DFT results

wurtzite gallium nitride, As_{N}–B_{Ga} center, charge +1, spin 1/2, about Cs symmetry, nucleus: Ga with 4 N at 1.93 to 2.01 Å, 4.77 Å from the atom with the most spin, mean of 2 alike by DFT-HSE06 -> ⁶⁹Ga quadrupole coupling constant 18.4 MHz, EFG asymmetry (V_xx − V_yy)/V_zz 0.15, integrated spin magnetization in the atom's Voronoi volume 0.010 electrons, net s-electron spin within the atom's projector augmented-wave sphere 0.001 electrons, p contribution to the site's PAW-sphere spin magnetisation 0.009 electrons, d-orbital spin population in the atom's PAW sphere 0.004 electrons